Calculated properties

According to r2SCAN meta-GGA, Au2Pd6Ti in C2/m has an electric field gradient (EFG) V_zz at gold nuclei of -10.2 ×10²¹ V/m² and an Au-site field-gradient asymmetry parameter of 0.04.
According to r2SCAN meta-GGA, Os2KCs3O8 in P-3m1 has an electric field gradient (EFG) V_zz at osmium nuclei of -1.62 ×10²¹ V/m² and an Os-site field-gradient asymmetry parameter of 0.01.
According to r2SCAN meta-GGA, a neutral V_Ge center in Ru2LaGe2 in I4/mmm (Ge-rich) has a formation enthalpy of 4.19 eV.
According to r2SCAN meta-GGA, ZnPdCoTi in P4mm has a spin-wave stiffness constant D of 1040 meV Å² and an exchange stiffness constant A_ex of 7.8 pJ/m.
At the HSE06+SOC level, electron transport in Sn4GeTe4Se in R3m shows a maximum power factor per unit relaxation time (PF/τ) at room temperature of 13 ×10¹⁰ W/(m K² s), a maximum power factor per unit relaxation time (PF/τ) at 600 K of 47 ×10¹⁰ W/(m K² s) and a maximum power factor per unit relaxation time (PF/τ) at 900 K of 99 ×10¹⁰ W/(m K² s).
At the r2SCAN+rVV10 with independent particles and G0W0's gap, at 589 nm level, gamma-CuI (geometry: r2SCAN-rVV10) shows an optical index n of 2.37. As measured, it has a refractive index of 2.346 (marshite, at 589 nm, natural crystal).
At the r2SCAN+SOC level, olivine FePO4 in Pnma shows a m_L(Fe) with spins along the c direction of 0.015 Bohr magnetons and an orbital moment μ_L of Fe for spins parallel to the a axis of 0.014 Bohr magnetons.
At the r2SCAN+rVV10 level, Y4SiSb2 in I-42d shows an electric field gradient (EFG) V_zz at yttrium nuclei of -1.98 ×10²¹ V/m², an Y-site field-gradient asymmetry parameter of 0.75, an electric field gradient (EFG) V_zz at antimony nuclei of 8.56 ×10²¹ V/m² and a Sb-site field-gradient asymmetry parameter of 0.84.
According to r2SCAN meta-GGA, an a-Al2Ba2O5 gate dielectric on GaN (remark: a learned potential made the glass) has a volumetric mass density of the gate dielectric of 4.263 g cm⁻³ and an insulator's high-frequency relative permittivity ε_∞ of 2.956.
According to rev-vdW-DF2, CdSb in Pbca has a formation energy per atom of -0.02 eV/atom. Measurements on it find a formation enthalpy of -15.1 kJ/mol (298 K).
At the r2SCAN+rVV10 level, a C2/m CuAl(11-2)/Pnma LaAsTe(101) junction (remark: this method failed a lab check: work of separation) shows a work of separation of 0.98 J m⁻².
According to HSE06 hybrid DFT, Mn2CuO6 in P-31m has a largest magnitude of the magnetisation integrated over one Mn-centred atomic sphere of 2.67 Bohr magnetons, a largest magnitude of the magnetisation integrated over one Cu-centred atomic sphere of 1.09 Bohr magnetons and a largest magnitude of the magnetisation integrated over one O-centred atomic sphere of 0.51 Bohr magnetons.